First-principles data

| Compound | Symmetry | Functional | Remark | Mean high-frequency relative permittivity |
|---|---|---|---|---|
| PbGe2S6 | #43 | r2SCAN meta-GGA | doubtful: this method may have relaxed the cell to another structure than the given one | 5.541 |